Within LAK on r²SCAN geometries, an In atom (neighbours O at 2.00, 2.06 and 2.23 Å; H at 1.83 Å; nearest metal Zn at 3.24 Å; 1.83 Å from the defect) at an O vacancy holding one H (charge +1; as H on metal; the missing O was bonded to 2 In and 1 Zn; nearest metals Zn at 2.1 Å, In at 2.1 Å, In at 2.1 Å, Ga at 3.0 Å and Zn at 3.5 Å) in amorphous phase of InGaZnO4 (3 K/ps quench) (remark: such values missed their lab check, which had only other elements; a learned potential made the glass) is found to have a C_Q (e²qQ/h) of ¹¹⁵In of -341 MHz and a η (EFG) of 0.74.